First-principles data

CuAgSn4 [C2/c]
functional: r2SCAN meta-GGA
interband ε2 at 0.5 eV: 144
interband ε2 at 0.75 eV: 102
interband ε2 at 1 eV: 72
interband ε2 at 1.25 eV: 55
interband ε2 at 1.5 eV: 42
interband ε2 at 2 eV: 26

Y₃Ni₄Sn₂ [No. 12]
functional: r2SCAN meta-GGA
interband ε2 at 3 eV: 9.5
interband ε2 at 5 eV: 7.7

AuAlBr₅ [No. 15]
functional: r2SCAN+rVV10
unscreened Drude plasma frequency ħω_p: 1.74 eV
minimum unscreened ħω_p over polarizations: 0.08 eV
lowest bulk plasmon energy: 2.03 eV
width of the transparent region above the plasmon frequency: 0.00 eV
solar absorptance of an opaque sample: 77 %
luminous transmittance of a 10 nm thick film: 93 %

La₂AgBiS₅ [No. 62]
functional: r2SCAN meta-GGA
volume per atom: 23.9 Å³/atom

orthorhombic tin monosulfide [No. 62]
functional: r2SCAN+rVV10
energy above the convex hull: 11 meV atom⁻¹
cohesive energy (E_coh): 3.78 eV/atom
mass density: 5.12 g cm⁻³
formation energy with SOC: -0.501 eV/atom
experiment: cohesive energy 682 kJ/mol (heats of formation), density 5.22 g/cm³ (herzenbergite), formation enthalpy -100 kJ/mol (298 K)

C₁₄H₁₁ClF₃N [No. 2]
functional: r2SCAN+rVV10
VB1–VB2 splitting: 0.00 eV

Cs₈Au₃Br₄F [No. 166]
functional: r2SCAN+rVV10
EFG Vzz (F): 0.037 ×10²¹ V/m²
fluorine electric field gradient (EFG) asymmetry parameter: 0.01

Ba₃In₃Sn₈ [No. 71]
functional: r2SCAN meta-GGA
barium 5d density of states at the Fermi energy per eV per barium atom: 0.31
indium 5s density of states at the Fermi energy per eV per indium atom: 0.11
indium 5p density of states at the Fermi energy per eV per indium atom: 0.22
tin 5s density of states at the Fermi energy per eV per tin atom: 0.068
tin 5p density of states at the Fermi energy per eV per tin atom: 0.31

ScNiAuIn [F-43m]
functional: r2SCAN meta-GGA
mean net atomic charge of Sc from Bader analysis: 1.59 e
mean net atomic charge of Ni from Bader analysis: -0.62 e
mean net atomic charge of Au from Bader analysis: -1.30 e
mean net atomic charge of In from Bader analysis: 0.32 e

Sc₂Cu₃Zn [No. 194]
functional: r2SCAN meta-GGA
unscreened Drude plasma frequency ħω_p: 4.15 eV
minimum unscreened ħω_p over polarizations: 4.08 eV
lowest bulk plasmon energy: 12.79 eV
−ε′/ε″ (633 nm): 0.31
solar absorptance of an opaque sample: 36 %
luminous transmittance of a 10 nm thick film: 30 %

A-site-ordered perovskite Cu₃Mn₄ThO₁₂
functional: r2SCAN+U
Cu 3d electron count per atom (filled states): 9.2
mean energy of the filled copper 3d states measured from the Fermi level: -4.19 eV
Mn 3d electron count per atom (filled states): 4.8
mean energy of the filled manganese 3d states measured from the Fermi level: -4.73 eV
Th 6d electron count per atom (filled states): 1.4
mean energy of the filled thorium 6d states measured from the Fermi level: -4.75 eV

Fe₄Co₃ [No. 166]
functional: r2SCAN meta-GGA
bulk modulus: 196 GPa

HfZr2Au4Sn4 [I-42m]
functional: r2SCAN meta-GGA
absolute value of eQV_zz/h at the zirconium nucleus: 1.66 MHz
highest ν_NQR(Zr): 0.499 MHz

Zn₁₃In [No. 226]
functional: r2SCAN meta-GGA
CIELAB lightness: 91
a* value: 0.00
CIELAB yellow-blue coordinate b*: -1
chroma (C*ab): 1

PdPtAgIn [No. 216]
functional: r2SCAN meta-GGA
DOS at the Fermi level (SOC included): 0.38 per eV per atom

C₅H₈AgBrN₂ [No. 12]
functional: r2SCAN+rVV10
H 1s electron count per atom (filled states): 0.6
mean energy of the filled hydrogen 1s states measured from the valence band edge: -6.41 eV
Br 4p electron count per atom (filled states): 5.6
mean energy of the filled bromine 4p states measured from the valence band edge: -1.96 eV